Relaxed structures from a DFT study of an O vacancy holding one H in amorphous In-Hf-Zn oxide (In:Hf:Zn = 3:1:2)

They can include metastable forms and reference structures, such as a clean host or a free molecule. Learned potentials proposed many of the starting structures, and made any amorphous part.

A periodic cell (HHf10In30O84Zn20, charge +1), relaxed in r2SCAN:
145
Lattice="12.2257 0 0 0 12.2257 0 0 0 12.2257" pbc="T T T"
O 5.994 2.746 0.016
Hf 6.865 0.652 0.082
O 10.599 3.875 0.127
Zn 11.36 2.058 0.17
H 4.785 8.009 0.225
In 6.346 6.65 0.522
Zn 9.369 6.558 0.507
In 3.102 6.66 0.505
O 7.971 5.24 0.665
In 2.887 2.898 0.827
O 4.76 5.254 0.812
O 10.515 9.416 0.816
O 8.78 11.784 0.801
In 0.086 4.687 0.881
O 2.9 0.72 1.009
O 8.277 2.122 1.145
In 8.28 9.764 1.095
O 0.855 2.457 1.157
In 2.338 9.794 1.235
O 2.064 5.022 1.307
O 11.162 6.581 1.316
O 11.316 0.481 1.429
O 6.11 0.506 1.927
O 4.353 10.216 1.876
O 0.726 10.713 2.144
Hf 1.008 0.594 2.233
In 8.596 4.007 2.226
O 2.917 7.949 2.235
In 9.444 0.802 2.421
O 6.324 7.268 2.493
Zn 4.969 4.598 2.636
In 4.272 12.213 2.599
Zn 4.912 8.554 2.712
Zn 11.206 9.916 2.66
O 3.478 3.147 2.85
O 12.059 4.433 2.99
O 8.005 9.495 3.063
O 6.687 3.745 3.229
Zn 6.597 1.759 3.325
O 9.715 2.703 3.333
In 1.954 4.639 3.438
O 9.134 5.809 3.417
In 11.18 6.333 3.429
O 2.468 12.114 3.573
O 10.11 11.297 3.692
In 7.928 7.5 3.807
O 3.785 5.624 3.906
O 10.82 8.358 3.875
O 0.336 1.435 3.981
O 7.997 0.689 4.289
O 4.968 1.221 4.303
In 2.51 7.64 4.261
O 0.862 6.362 4.43
In 11.36 3.09 4.468
O 4.576 8.121 4.604
Hf 8.176 10.739 4.713
Zn 7.189 4.439 4.934
Zn 11.189 0.036 4.967
Zn 2.047 10.93 4.991
In 3.831 2.79 5.06
O 6.236 10.933 5.137
O 1.9 3.677 5.346
O 1.268 9.119 5.255
O 6.973 6.348 5.414
O 8.203 8.822 5.569
In 4.756 6.217 5.728
In 11.465 8.382 5.809
Zn 5.198 9.445 5.772
Zn 1.365 1.456 5.912
O 10.5 1.69 5.904
O 5.314 4.08 5.851
O 11.364 4.665 5.879
O 0.55 11.82 5.931
In 4.994 0.093 6.12
Hf 8.411 1.434 6.222
O 8.362 3.562 6.242
O 3.541 10.428 6.24
O 2.828 6.87 6.345
O 9.004 11.578 6.349
O 3.233 1.23 6.502
In 1.131 5.467 6.504
O 9.797 6.988 6.769
O 6.472 1.419 6.947
Hf 7.65 7.515 7.024
Hf 9.862 4.843 7.196
In 2.278 8.803 7.169
O 0.309 7.408 7.372
O 6.041 8.697 7.37
O 10.832 9.528 7.52
Zn 0.029 10.934 7.548
Zn 11.315 1.829 7.694
O 0.962 2.196 7.694
In 6.332 4.139 7.694
O 5.408 6.089 7.788
O 7.99 5.499 7.984
O 8.601 1.149 8.243
Zn 2.878 12.19 8.155
O 4.84 11.932 8.275
O 1.755 4.819 8.447
O 1.731 10.542 8.38
In 9.395 11.276 8.416
O 11.267 0.049 8.488
O 10.408 3.353 8.523
Zn 5.589 10.188 8.543
O 10.938 5.774 8.691
Hf 10.678 7.808 8.711
O 8.482 7.977 8.931
O 7.323 11.109 8.993
Hf 6.479 0.918 9.099
O 2.81 8.125 9.105
O 5.785 2.969 9.251
Hf 1.788 2.942 9.357
In 4.751 7.181 9.433
In 1.573 6.47 9.72
O 2.179 0.872 9.807
Zn 9.448 1.978 9.81
O 0.022 8.22 9.931
Zn 0.252 0.339 10.046
In 8.15 6.054 10.041
O 5.608 8.966 10.113
O 9.692 10.163 10.245
Hf 10.91 4.521 10.337
In 1.694 9.668 10.323
O 0.203 3.148 10.386
O 8.852 4.078 10.398
In 7.695 9.48 10.398
O 7.811 1.328 10.65
O 6.187 5.947 10.644
O 3.445 6.049 10.705
O 10.029 6.649 10.838
O 5.372 0.428 10.857
O 10.762 1.008 10.915
O 3.124 3.19 11.002
In 5.009 4.101 11.022
O 0.257 5.75 11.19
O 0.364 11.012 11.219
Zn 3.456 0.265 11.267
O 3.208 10.506 11.555
Zn 7.805 3.332 11.819
Zn 4.995 9.826 11.913
In 10.619 11.305 11.893
In 11.727 7.886 11.973
O 1.608 8.249 12.112
O 6.757 10.611 12.062
O 7.952 7.999 12.152

A periodic cell (HHf10In30O84Zn20, charge +1), relaxed in HSE06:
145
Lattice="12.2257 0 0 0 12.2257 0 0 0 12.2257" pbc="T T T"
O 6.024 2.748 0.009
Hf 6.869 0.667 0.082
O 10.618 3.873 0.113
Zn 11.385 2.059 0.155
H 4.779 7.996 0.23
Zn 9.364 6.54 0.498
In 6.354 6.643 0.517
In 3.095 6.655 0.522
O 7.97 5.23 0.707
In 2.86 2.911 0.838
O 4.763 5.261 0.815
O 10.517 9.423 0.795
O 8.786 11.786 0.803
In 0.074 4.7 0.892
O 2.892 0.739 1.013
In 8.285 9.769 1.086
O 8.264 2.127 1.177
O 0.85 2.466 1.173
In 2.334 9.783 1.226
O 2.049 5.03 1.321
O 11.165 6.588 1.306
O 11.322 0.486 1.425
O 6.08 0.503 1.912
O 4.325 10.219 1.879
O 0.742 10.723 2.124
Hf 1.009 0.598 2.24
O 2.895 7.942 2.24
In 8.564 4.015 2.281
In 9.46 0.813 2.408
O 6.318 7.284 2.474
Zn 4.956 4.605 2.644
Zn 11.213 9.932 2.64
In 4.255 12.213 2.59
Zn 4.882 8.544 2.705
O 3.466 3.162 2.85
O 12.057 4.455 3.001
O 8.026 9.491 3.048
Zn 6.59 1.744 3.314
O 9.735 2.712 3.313
O 6.674 3.746 3.264
O 9.139 5.848 3.41
In 11.182 6.357 3.41
In 1.949 4.645 3.451
O 2.466 12.116 3.574
O 10.116 11.317 3.68
In 7.895 7.501 3.793
O 3.775 5.625 3.927
O 10.889 8.373 3.872
O 0.335 1.452 3.984
O 8.006 0.697 4.284
O 4.957 1.221 4.3
In 2.502 7.63 4.268
O 0.851 6.364 4.441
In 11.354 3.098 4.465
O 4.558 8.117 4.604
Hf 8.19 10.753 4.69
Zn 11.197 0.052 4.965
Zn 7.149 4.431 4.988
Zn 2.071 10.939 5.014
In 3.834 2.789 5.062
O 6.251 10.938 5.135
O 1.299 9.116 5.277
O 1.924 3.689 5.35
O 6.942 6.362 5.426
O 8.225 8.821 5.528
In 4.734 6.227 5.752
In 11.514 8.383 5.796
Zn 5.216 9.442 5.753
Zn 1.374 1.455 5.92
O 10.504 1.69 5.902
O 5.299 4.082 5.88
O 11.377 4.628 5.913
O 0.557 11.82 5.928
In 5.013 0.097 6.117
Hf 8.416 1.432 6.224
O 8.393 3.552 6.215
O 2.808 6.877 6.342
O 3.563 10.418 6.255
O 9.002 11.572 6.342
O 3.248 1.221 6.489
In 1.128 5.463 6.512
O 9.797 6.965 6.75
O 6.482 1.406 6.947
Hf 7.705 7.533 6.99
Hf 9.846 4.823 7.191
In 2.309 8.805 7.175
O 6.066 8.666 7.343
O 0.29 7.387 7.363
O 10.847 9.512 7.491
Zn 0.034 10.932 7.546
Zn 11.324 1.837 7.691
O 0.974 2.199 7.703
In 6.248 4.182 7.747
O 5.255 6.039 7.833
O 7.94 5.499 7.961
O 8.601 1.136 8.241
Zn 2.9 12.181 8.16
O 4.858 11.918 8.266
O 1.736 10.53 8.381
In 9.393 11.284 8.408
O 11.264 0.046 8.475
O 10.397 3.345 8.532
O 1.742 4.827 8.458
Zn 5.62 10.166 8.515
O 10.904 5.764 8.688
Hf 10.703 7.793 8.677
O 8.506 7.973 8.917
O 7.329 11.099 8.987
Hf 6.485 0.906 9.096
O 2.799 8.118 9.109
O 5.764 2.957 9.257
Hf 1.794 2.946 9.362
In 4.738 7.175 9.475
In 1.581 6.464 9.737
O 2.189 0.88 9.803
Zn 9.447 1.969 9.809
O 0.019 8.207 9.929
Zn 0.253 0.329 10.032
In 8.157 6.06 10.011
O 5.622 8.951 10.1
O 9.672 10.196 10.239
Hf 10.913 4.525 10.338
In 1.686 9.66 10.322
O 0.208 3.146 10.38
O 8.853 4.101 10.401
In 7.702 9.479 10.395
O 7.812 1.324 10.645
O 6.202 5.926 10.647
O 3.431 6.07 10.734
O 10.023 6.64 10.843
O 5.378 0.425 10.862
O 10.77 1.002 10.913
O 3.131 3.204 11.024
In 5.022 4.081 11.044
O 0.257 5.747 11.189
O 0.347 10.997 11.191
Zn 3.456 0.264 11.273
O 3.199 10.498 11.55
Zn 7.842 3.349 11.847
Zn 5 9.84 11.894
In 10.615 11.309 11.879
In 11.72 7.884 11.962
O 1.593 8.251 12.117
O 6.771 10.602 12.054
O 7.948 8.001 12.153

A periodic cell (HHf10In30O84Zn20, net moment 1 μB), relaxed in r2SCAN:
145
Lattice="12.2257 0 0 0 12.2257 0 0 0 12.2257" pbc="T T T"
Hf 6.782 0.732 0
Zn 11.344 2.026 0.139
O 10.607 3.842 0.101
In 3.099 6.681 0.364
Zn 9.373 6.705 0.501
In 6.372 6.773 0.547
O 8.028 5.294 0.619
In 2.903 2.931 0.839
O 4.782 5.344 0.758
O 10.671 9.355 0.777
In 0.089 4.665 0.863
O 8.717 11.672 0.857
O 2.869 0.749 1.014
O 8.189 2.091 1.131
O 0.848 2.478 1.137
O 5.722 8.899 1.182
In 2.299 9.83 1.241
In 7.651 9.862 1.171
O 2.074 5.082 1.258
O 11.163 6.535 1.304
O 11.288 0.477 1.414
O 6.054 0.312 1.868
Hf 0.966 0.618 2.228
In 8.596 4.029 2.189
O 3.024 8.082 2.243
O 0.722 10.75 2.227
In 9.405 0.762 2.391
Zn 5.12 4.816 2.629
Zn 11.144 9.877 2.612
In 4.185 12.171 2.592
O 6.394 6.66 2.683
O 3.546 3.235 2.821
Zn 5.03 8.143 2.765
O 12.12 4.432 2.979
O 8.044 9.371 3.094
Zn 6.594 1.691 3.208
O 9.742 2.691 3.229
O 6.715 3.678 3.203
In 2.009 4.679 3.399
In 11.224 6.32 3.41
O 9.21 5.713 3.494
O 2.426 0.03 3.656
O 10.111 11.261 3.691
In 8.003 7.402 3.843
O 3.786 5.723 3.883
O 10.821 8.323 3.881
O 0.291 1.448 3.966
O 8.009 0.674 4.233
O 4.974 1.204 4.229
In 2.535 7.687 4.256
In 11.331 3.109 4.424
O 0.903 6.385 4.408
O 4.635 8.112 4.62
Hf 8.219 10.686 4.705
Zn 11.182 0.038 4.948
Zn 7.205 4.42 4.884
In 3.868 2.793 4.995
Zn 2.017 10.936 4.969
O 6.278 10.943 5.105
O 1.945 3.688 5.3
O 1.273 9.125 5.264
O 7.027 6.308 5.465
O 8.246 8.804 5.597
In 4.784 6.221 5.74
Zn 5.226 9.479 5.743
O 5.319 4.097 5.824
In 11.48 8.363 5.811
Zn 1.392 1.467 5.862
O 10.486 1.712 5.87
O 11.38 4.667 5.851
O 0.544 11.838 5.926
In 4.996 0.092 6.065
Hf 8.406 1.433 6.176
O 8.353 3.566 6.241
O 3.544 10.429 6.187
O 2.861 6.887 6.346
O 9.03 11.587 6.317
O 3.26 1.244 6.47
In 1.158 5.454 6.45
O 9.831 6.988 6.776
O 6.467 1.421 6.892
Hf 7.649 7.508 7.05
Hf 9.887 4.855 7.186
In 2.297 8.802 7.18
O 6.059 8.713 7.317
O 0.358 7.391 7.366
O 10.87 9.524 7.506
Zn 0.053 10.94 7.546
Zn 11.327 1.845 7.652
O 0.98 2.18 7.658
In 6.391 4.158 7.653
O 5.488 6.13 7.782
O 8.04 5.499 8.011
Zn 2.89 12.199 8.129
O 8.606 1.183 8.195
O 4.851 11.92 8.224
O 1.716 4.772 8.381
O 1.757 10.533 8.38
In 9.413 11.307 8.383
O 11.279 0.069 8.458
O 10.423 3.358 8.506
Zn 5.641 10.192 8.498
O 10.969 5.774 8.681
Hf 10.682 7.815 8.713
O 8.502 7.977 8.928
O 7.351 11.132 8.923
Hf 6.461 0.943 9.042
O 2.82 8.121 9.136
O 5.801 3.004 9.203
Hf 1.783 2.918 9.338
In 4.747 7.147 9.466
In 1.542 6.444 9.615
O 2.144 0.845 9.77
Zn 9.441 1.976 9.795
O 0.051 8.203 9.908
O 5.684 8.938 10.031
Zn 0.205 0.321 10.06
In 8.159 6.054 10.07
O 9.756 10.145 10.168
Hf 10.915 4.511 10.323
In 1.7 9.673 10.344
O 0.189 3.108 10.36
O 8.858 4.054 10.383
In 7.764 9.516 10.37
O 3.428 5.832 10.519
O 7.795 1.313 10.6
O 6.206 5.986 10.67
O 5.292 0.584 10.763
O 10.048 6.644 10.816
O 10.702 0.943 10.921
O 3.122 3.087 11.003
In 4.957 4.143 10.975
O 0.283 5.729 11.159
O 0.369 11.016 11.236
Zn 3.418 0.328 11.256
O 3.239 10.542 11.618
Zn 5.006 9.739 11.744
Zn 7.788 3.392 11.823
H 4.265 7.885 11.841
O 6.699 10.819 11.764
In 10.566 11.207 11.927
In 11.755 7.86 11.961
O 8.007 8.086 12.134
O 1.585 8.285 12.139
O 5.971 2.797 12.204

A periodic cell (HHf10In30O84Zn20, net moment 1 μB), relaxed in HSE06:
145
Lattice="12.2257 0 0 0 12.2257 0 0 0 12.2257" pbc="T T T"
Hf 6.781 0.745 0
Zn 11.36 2.024 0.134
O 10.631 3.84 0.084
In 3.098 6.676 0.374
Zn 9.373 6.68 0.488
In 6.381 6.774 0.543
O 8.03 5.281 0.661
In 2.876 2.937 0.847
O 4.788 5.357 0.759
O 10.699 9.361 0.756
In 0.083 4.674 0.869
O 8.725 11.663 0.872
O 2.86 0.764 1.018
O 8.171 2.095 1.163
O 0.843 2.484 1.152
O 5.718 8.894 1.168
In 2.296 9.819 1.234
In 7.64 9.862 1.169
O 2.063 5.089 1.266
O 11.174 6.541 1.289
O 11.29 0.486 1.423
O 6.026 0.319 1.855
Hf 0.966 0.62 2.236
In 8.567 4.04 2.244
O 3 8.079 2.248
O 0.736 10.759 2.201
In 9.41 0.77 2.383
Zn 5.11 4.827 2.631
Zn 11.154 9.89 2.597
In 4.17 12.19 2.586
O 6.385 6.673 2.673
Zn 5.005 8.14 2.75
O 3.528 3.245 2.819
O 12.119 4.451 2.986
O 8.035 9.371 3.085
Zn 6.592 1.685 3.2
O 9.754 2.701 3.215
O 6.703 3.686 3.236
In 2.005 4.686 3.406
In 11.23 6.343 3.387
O 9.218 5.76 3.478
O 2.424 0.017 3.652
O 10.113 11.273 3.688
In 7.972 7.404 3.835
O 3.781 5.722 3.898
O 10.885 8.337 3.877
O 0.297 1.463 3.976
O 8.016 0.682 4.23
O 4.966 1.216 4.228
In 2.529 7.678 4.261
In 11.327 3.114 4.418
O 0.896 6.385 4.412
O 4.618 8.113 4.616
Hf 8.227 10.697 4.691
Zn 7.163 4.413 4.936
Zn 11.186 0.048 4.95
In 3.868 2.799 4.996
Zn 2.041 10.938 4.995
O 6.286 10.952 5.105
O 1.968 3.708 5.301
O 1.3 9.117 5.281
O 6.998 6.322 5.472
O 8.269 8.8 5.562
Zn 5.234 9.48 5.726
In 4.766 6.236 5.754
In 11.513 8.362 5.8
Zn 1.397 1.457 5.868
O 10.487 1.71 5.867
O 5.3 4.104 5.854
O 11.388 4.633 5.874
O 0.546 11.829 5.925
In 5.014 0.103 6.062
Hf 8.411 1.432 6.181
O 8.374 3.558 6.222
O 3.559 10.42 6.214
O 2.846 6.889 6.342
O 9.022 11.581 6.318
O 3.272 1.238 6.453
In 1.154 5.448 6.454
O 9.828 6.968 6.762
O 6.475 1.414 6.893
Hf 7.692 7.523 7.024
Hf 9.873 4.835 7.179
In 2.312 8.793 7.187
O 6.091 8.706 7.291
O 0.341 7.371 7.353
O 10.883 9.504 7.484
Zn 0.052 10.934 7.547
Zn 11.333 1.849 7.649
O 0.988 2.184 7.657
In 6.32 4.203 7.698
O 5.392 6.115 7.811
O 8.005 5.497 7.99
Zn 2.909 12.176 8.129
O 8.604 1.174 8.197
O 4.867 11.914 8.216
O 11.273 0.065 8.448
O 1.712 4.777 8.386
O 1.756 10.511 8.382
In 9.406 11.317 8.383
O 10.41 3.348 8.511
Zn 5.669 10.179 8.478
O 10.947 5.76 8.674
Hf 10.704 7.794 8.685
O 8.523 7.973 8.918
O 7.356 11.131 8.927
Hf 6.463 0.939 9.042
O 2.812 8.104 9.14
O 5.777 3.001 9.206
Hf 1.789 2.916 9.336
In 4.742 7.144 9.506
In 1.559 6.428 9.634
O 2.153 0.848 9.759
Zn 9.439 1.968 9.8
O 0.053 8.185 9.905
Zn 0.203 0.312 10.048
In 8.169 6.056 10.04
O 5.692 8.931 10.025
O 9.733 10.179 10.167
O 0.192 3.098 10.342
Hf 10.92 4.511 10.321
In 1.693 9.66 10.343
O 8.862 4.075 10.389
In 7.768 9.515 10.371
O 3.432 5.827 10.538
O 7.79 1.318 10.6
O 6.228 5.974 10.674
O 5.295 0.581 10.769
O 10.046 6.636 10.814
O 10.707 0.935 10.927
O 3.12 3.094 11.023
In 4.957 4.137 10.993
O 0.288 5.72 11.153
O 0.356 10.999 11.205
Zn 3.416 0.325 11.258
O 3.228 10.53 11.616
Zn 5.013 9.757 11.736
Zn 7.811 3.413 11.849
H 4.275 7.856 11.842
O 6.715 10.818 11.763
In 11.757 7.861 11.949
In 10.563 11.206 11.918
O 8.007 8.088 12.14
O 1.584 8.278 12.136
O 5.989 2.805 12.193

A periodic cell (HHf10In30O84Zn20, charge -1), relaxed in r2SCAN:
145
Lattice="12.2257 0 0 0 12.2257 0 0 0 12.2257" pbc="T T T"
Hf 6.779 0.728 0.02
O 10.619 3.86 0.089
Zn 11.336 2.034 0.165
In 3.096 6.696 0.369
Zn 9.41 6.7 0.477
In 6.398 6.755 0.546
O 8.054 5.301 0.609
In 2.897 2.894 0.845
O 4.787 5.363 0.754
O 10.658 9.383 0.797
In 0.104 4.672 0.856
O 8.691 11.68 0.874
O 2.832 0.743 1.009
O 8.218 2.099 1.105
O 5.753 8.823 1.15
O 0.83 2.498 1.154
In 7.671 9.837 1.159
O 2.085 5.075 1.254
O 11.191 6.559 1.291
O 11.273 0.475 1.417
In 2.483 9.872 1.353
O 5.976 0.372 1.84
Hf 0.981 0.61 2.248
In 8.562 4.029 2.187
O 3.041 7.966 2.244
O 0.757 10.762 2.262
In 9.397 0.775 2.402
Zn 5.097 4.805 2.623
Zn 11.192 9.912 2.619
In 4.138 11.928 2.574
O 6.402 6.622 2.69
O 3.563 3.258 2.81
Zn 5.031 8.103 2.75
O 12.111 4.452 2.976
O 8.01 9.363 3.098
Zn 6.521 1.661 3.21
O 9.703 2.708 3.249
O 6.695 3.654 3.203
In 2.008 4.681 3.392
In 11.229 6.343 3.399
O 9.219 5.728 3.472
O 2.393 0.192 3.73
O 10.1 11.263 3.693
In 7.991 7.391 3.845
O 3.784 5.704 3.913
O 10.844 8.344 3.88
O 0.201 1.448 3.96
O 7.99 0.666 4.229
O 4.941 1.135 4.23
In 2.545 7.68 4.263
In 11.308 3.128 4.418
O 0.9 6.387 4.421
O 4.655 8.093 4.617
Hf 8.224 10.683 4.704
Zn 11.169 0.059 4.945
Zn 7.169 4.398 4.886
Zn 2.009 10.968 4.933
In 3.853 2.746 4.959
O 6.3 10.934 5.152
O 1.935 3.671 5.281
O 1.287 9.138 5.254
O 7.031 6.292 5.477
O 8.268 8.795 5.591
Zn 5.223 9.471 5.732
Zn 1.398 1.452 5.837
O 5.303 4.069 5.822
In 4.779 6.204 5.753
In 11.49 8.377 5.814
O 10.457 1.729 5.879
O 11.374 4.67 5.855
O 0.526 11.833 5.928
In 4.983 0.083 6.074
Hf 8.39 1.426 6.174
O 3.542 10.431 6.166
O 8.33 3.565 6.25
O 2.858 6.896 6.35
O 9.033 11.585 6.318
In 1.158 5.449 6.444
O 3.258 1.25 6.51
O 9.841 6.983 6.775
O 6.458 1.419 6.901
Hf 7.671 7.508 7.045
Hf 9.881 4.85 7.187
In 2.301 8.818 7.18
O 6.065 8.694 7.306
O 0.36 7.402 7.372
O 10.874 9.524 7.519
Zn 11.329 1.849 7.639
O 0.976 2.191 7.641
In 6.387 4.145 7.649
Zn 0.057 10.947 7.559
O 5.459 6.097 7.792
O 8.037 5.506 8.012
Zn 2.891 12.199 8.139
O 8.602 1.181 8.194
O 4.851 11.902 8.234
O 1.729 4.778 8.368
O 1.759 10.533 8.387
In 9.415 11.312 8.386
O 11.276 0.081 8.459
O 10.421 3.357 8.503
Zn 5.65 10.178 8.487
O 10.994 5.765 8.665
Hf 10.705 7.802 8.722
O 8.522 7.987 8.919
O 7.352 11.129 8.92
Hf 6.457 0.942 9.053
O 2.825 8.12 9.132
O 5.8 3.002 9.207
Hf 1.793 2.916 9.322
In 4.747 7.142 9.473
In 1.554 6.445 9.611
O 2.14 0.854 9.766
Zn 9.441 1.978 9.789
O 0.065 8.209 9.929
O 5.709 8.925 10.017
Zn 0.201 0.34 10.062
In 8.166 6.064 10.07
O 9.748 10.178 10.186
O 0.201 3.118 10.341
Hf 10.929 4.517 10.319
O 8.869 4.066 10.372
In 7.77 9.519 10.368
In 1.717 9.691 10.376
O 3.429 5.821 10.517
O 7.794 1.319 10.6
O 6.215 5.984 10.668
O 5.298 0.595 10.769
O 10.067 6.648 10.788
O 10.702 0.972 10.926
O 3.12 3.083 11.005
In 4.951 4.145 10.983
O 0.3 5.738 11.155
O 0.339 11.025 11.21
Zn 3.42 0.322 11.266
O 3.271 10.556 11.549
Zn 5.004 9.712 11.737
Zn 7.803 3.375 11.795
H 4.233 7.899 11.781
O 6.694 10.807 11.775
In 10.561 11.237 11.942
In 11.797 7.924 11.995
O 8.041 8.076 12.114
O 5.989 2.819 12.203
O 1.613 8.358 12.196

A periodic cell (HHf10In30O84Zn20, charge -1), relaxed in HSE06:
145
Lattice="12.2257 0 0 0 12.2257 0 0 0 12.2257" pbc="T T T"
Hf 6.775 0.745 0.019
O 10.64 3.86 0.076
Zn 11.349 2.033 0.161
In 3.097 6.693 0.383
Zn 9.41 6.68 0.463
In 6.407 6.756 0.544
O 8.055 5.29 0.648
O 4.793 5.376 0.755
O 10.687 9.389 0.778
In 2.872 2.899 0.852
In 0.1 4.68 0.862
O 8.698 11.671 0.888
O 2.818 0.756 1.008
O 8.201 2.104 1.13
O 5.746 8.815 1.134
O 0.826 2.506 1.168
In 7.655 9.838 1.158
O 2.074 5.084 1.262
O 11.201 6.565 1.278
O 11.273 0.482 1.425
In 2.485 9.867 1.35
O 5.948 0.382 1.827
In 8.538 4.037 2.233
O 0.768 10.769 2.24
Hf 0.983 0.611 2.255
O 3.019 7.962 2.253
In 9.399 0.78 2.393
Zn 5.088 4.814 2.626
Zn 11.201 9.922 2.608
In 4.123 11.928 2.554
O 6.395 6.636 2.683
Zn 5.008 8.102 2.739
O 3.547 3.268 2.807
O 12.111 4.47 2.982
O 8.004 9.363 3.088
Zn 6.514 1.654 3.208
O 9.717 2.716 3.232
O 6.686 3.662 3.23
In 2.006 4.687 3.399
In 11.234 6.362 3.378
O 9.225 5.768 3.461
O 2.394 0.179 3.722
O 10.102 11.274 3.692
In 7.966 7.394 3.838
O 3.78 5.704 3.927
O 10.902 8.353 3.881
O 0.213 1.466 3.973
O 7.998 0.674 4.225
O 4.933 1.147 4.236
In 2.54 7.669 4.27
In 11.305 3.133 4.411
O 0.894 6.385 4.428
O 4.639 8.091 4.616
Hf 8.231 10.693 4.691
Zn 11.176 0.071 4.945
Zn 7.135 4.395 4.928
In 3.854 2.752 4.961
Zn 2.031 10.969 4.956
O 6.304 10.94 5.142
O 1.958 3.689 5.282
O 1.312 9.128 5.272
O 7.008 6.308 5.484
O 8.289 8.791 5.557
Zn 5.234 9.47 5.718
Zn 1.401 1.446 5.842
O 5.288 4.077 5.846
In 4.764 6.217 5.768
In 11.523 8.372 5.806
O 10.455 1.728 5.874
O 11.381 4.636 5.876
O 0.529 11.825 5.926
In 4.997 0.089 6.07
Hf 8.393 1.424 6.181
O 8.338 3.559 6.242
O 3.557 10.423 6.188
O 2.845 6.896 6.348
O 9.019 11.579 6.322
In 1.156 5.443 6.448
O 3.266 1.242 6.495
O 9.84 6.964 6.762
O 6.464 1.406 6.902
Hf 7.713 7.524 7.021
Hf 9.87 4.832 7.183
In 2.317 8.809 7.186
O 6.097 8.688 7.285
O 0.347 7.381 7.362
O 10.887 9.503 7.5
Zn 11.33 1.853 7.637
O 0.98 2.195 7.641
Zn 0.055 10.939 7.558
In 6.333 4.183 7.683
O 5.371 6.078 7.819
O 8.007 5.509 7.994
Zn 2.905 12.18 8.136
O 8.6 1.174 8.197
O 4.864 11.896 8.226
O 11.269 0.075 8.448
O 1.724 4.782 8.372
O 1.759 10.512 8.388
In 9.407 11.323 8.388
O 10.409 3.35 8.509
Zn 5.677 10.168 8.472
O 10.972 5.752 8.659
Hf 10.727 7.783 8.7
O 8.543 7.986 8.912
O 7.356 11.129 8.927
Hf 6.457 0.939 9.053
O 2.821 8.101 9.134
O 5.78 3.002 9.205
Hf 1.795 2.914 9.321
In 4.744 7.138 9.509
In 1.571 6.43 9.627
O 2.146 0.858 9.754
Zn 9.437 1.973 9.796
O 0.067 8.193 9.929
In 8.174 6.068 10.041
O 5.718 8.916 10.012
Zn 0.197 0.329 10.05
O 9.726 10.212 10.187
O 0.202 3.11 10.328
Hf 10.933 4.518 10.318
O 8.872 4.086 10.377
In 7.775 9.52 10.372
In 1.713 9.68 10.376
O 3.435 5.815 10.533
O 7.787 1.325 10.599
O 6.236 5.975 10.674
O 5.299 0.594 10.773
O 10.062 6.641 10.784
O 10.706 0.964 10.932
O 3.118 3.089 11.023
In 4.948 4.141 10.996
O 0.305 5.729 11.149
O 0.328 11.008 11.182
Zn 3.416 0.317 11.264
O 3.262 10.546 11.542
Zn 5.012 9.732 11.725
Zn 7.821 3.401 11.82
H 4.231 7.875 11.777
O 6.708 10.809 11.775
In 10.562 11.236 11.935
In 11.806 7.927 11.989
O 8.042 8.081 12.123
O 6.001 2.829 12.189
O 1.617 8.354 12.194
